Calculated properties

Compound  Symmetry  System  Theory  Remark  Electron affinity (EA) [eV]
ordered Cd0.8Hg0.2Se0.2Te0.8  Cm  (010) face, d_slab = 6.8 Å  TM  -  3.84
Ag2CuPS4  I-4  (100) surface, 11.1 Å film  DFT-HSE06  -  3.69
AsRuSb  P2_1/c  (010) face, d_slab = 16.1 Å  TM  -  4.78
P4Sn3  R-3m  (11-20) face, d_slab = 8.2 Å  DFT-r2SCAN  -  4.77
Pb2SSe2Sn  Imm2  (100) face, d_slab = 4.2 Å  DFT-PBEsol  -  3.36
Br6CrCs2K  Fm-3m  (110) face, d_slab = 11.8 Å  DFT-r2SCAN  -  4.39
F7SrTa  P2_1/m  (010) face, d_slab = 14.4 Å  r²SCAN+rVV10+SOC  -  3.68
CdCu2S2SiTe2  Fmm2  (110) face, d_slab = 11.5 Å  DFT-PBEsol  -  4.19
NiO4Ta  I4_1md  (110) face, d_slab = 7.0 Å  SOGGA  -  7.00
RbPS3  Immm  (110) surface, 16.1 Å film  r²SCAN+D3(BJ)  -  3.18
AuBa2P  R-3m  (11-20) face, d_slab = 18.5 Å  DFT-PBEsol  -  2.86
marcasite-type ruthenium dinitride  -  (001) face, d_slab = 5.3 Å  DFT-HSE06  doubtful  3.19